{"compound": "(100) Si2CGe surface", "space_group": "No. 31", "system": "film thickness 10.1 Å", "method": "LDA", "surface energy [J/m²]": 1.18}
{"compound": "(100) beta-tin surface", "space_group": "No. 141", "system": "film thickness 14.5 Å", "method": "LDA", "surface energy [J/m²]": 0.59, "lab value": "Sn (I41/amd): mean surface energy = 0.685 J/m² (at the melting point)"}
{"compound": "TaP", "space_group": "I41md", "system": "(110) surface, 5.9 Å film", "method": "LAK", "remark": "doubtful: it includes the strain energy of another functional's geometry", "surface energy [J/m²]": 2.16}
{"compound": "SrPtSi", "space_group": "P213", "system": "(001) surface, 12.9 Å film", "method": "PET-MAD-S 1.6 (machine-learned potential)", "surface energy [J/m²]": 1.15}
{"compound": "(11-20) Cd2SeTe surface", "space_group": "No. 156", "system": "film thickness 8.9 Å", "method": "PBE", "remark": "doubtful: it includes the strain energy of another functional's geometry", "surface energy [J/m²]": 0.16}
{"compound": "(11-20) RuCoNi surface", "space_group": "No. 156", "system": "film thickness 3.8 Å", "method": "r2SCAN", "remark": "doubtful: it includes the strain energy of another functional's geometry", "surface energy [J/m²]": 2.49}
{"compound": "(001) B1 barium selenide surface", "system": "film thickness 6.6 Å", "method": "PET-OMat-S (machine-learned potential)", "surface energy [J/m²]": 0.27}
{"compound": "(100) Ga2AlAs3 surface", "space_group": "No. 44", "system": "film thickness 10.2 Å", "method": "MACE-MPA-0 (machine-learned potential)", "surface energy [J/m²]": 0.61}
{"compound": "(11-20) bismuth antimonide surface", "space_group": "No. 160", "system": "film thickness 8.9 Å", "method": "PBEsol", "surface energy [J/m²]": 0.38}
{"compound": "AlB2P2As", "space_group": "P3m1", "system": "(11-20) surface, 6.7 Å film", "method": "SevenNet-l3i5 (machine-learned potential)", "surface energy [J/m²]": 1.01}
{"compound": "Bi4PO4Cl", "space_group": "C2/m", "system": "(010) surface, 5.8 Å film", "method": "PBE", "surface energy [J/m²]": 0.54}
{"compound": "In3AsSb2", "space_group": "Imm2", "system": "(010) surface, 6.8 Å film", "method": "revTPSS", "remark": "doubtful: it includes the strain energy of another functional's geometry", "surface energy [J/m²]": 0.42}